DFT results

* amorphous InGaZnO4, Zn atom (neighbours O at 1.93, 1.99, 2.02 and 2.04 Å; H at 1.67 Å; nearest metal In at 2.95 Å; 1.67 Å from the defect) at interstitial H (charge 0; as H on metal; nearest metals Zn at 1.7 Å, In at 1.9 Å, Ga at 2.8 Å, Zn at 2.8 Å and In at 2.9 Å): HSE06 on r2SCAN geometries (remark: a learned potential made the glass; the structure isn't a minimum in HSE06; this form is never the stable one in HSE06) Ns↑ − Ns↓ in the atom's PAW sphere -0.010 electrons, p contribution to the atom's net spin in its projector augmented-wave (PAW) sphere -0.010 electrons, d contribution to the atomic spin moment inside the PAW sphere 0.087 electrons